DFT results

r2SCAN+rVV10//rev-vdW-DF2 run on CH3CH2OH(ads) → CH3CH2O(ads) + H(ads) on the Pt(111) surface (remark: not checked against measurements) finished: ΔE of reaction with adsorbates at infinite separation = 0.22 eV